DFT results

Crystal  Space group  Case  Functional  Remark  Result
Ca2SiSe4  Pnma, #62  (110) slab, outermost layer Se, subsurface Se  r²SCAN+rVV10  -  outer atoms move out from slab middle (Se) -0.38 Å
Cd2TeSe  I-42d, #122  antisite Te on the Cd sublattice  r²SCAN+rVV10 with HSE06 band edges  -  zero phonon line (electron capture at charge +1) 0.85 eV; relaxation energy (electron capture at charge +1) 0.45 eV; mean phonon energy (electron capture at charge +1) 14 meV; classical barrier to nonradiative capture (electron capture at charge +1) 0.09 eV; emission peak if radiative (electron capture at charge +1) 0.40 eV; emission width at 300 K (electron capture at charge +1) 0.37 eV
Sr6Y2Ga4O15  C2  Li on Sr's site, site 2a at 0 0 0  r²SCAN with HSE06 band edges  further charges may be stable  unpaired electrons (charge 0) 1; unpaired electrons (charge -1) 0.00
BaLaPt2Zn2  P-3m1, #164  (10-10) slab, outermost layer Zn (out of PtZn), subsurface Pt (out of PtZn) and BaLa  r2SCAN  -  tensile surface stress averaged over directions 1.2 N/m
Sr3Fe2O5Cl2  I4/mmm  (001) surface, ending in Cl over Sr, from the bulk band edges  HSE06  -  ionization energy 6.6 eV
Zn4V2O9  P21  -  r2SCAN  -  nearest neighbours (V–O) 1.66 Å; nearest neighbours (Zn–O) 1.90 Å
Cu2InGaO4  P-3m1, #164  substitutional Mg impurity at the In site  r²SCAN with HSE06 band edges  further charges may be stable  unpaired electrons (charge 0) 1; unpaired electrons (charge -1) 0.00
o-SiP  -  (001) slab, outermost layer P, subsurface 2 P, from the bulk band edges  r²SCAN+rVV10  -  electron affinity 4.1 eV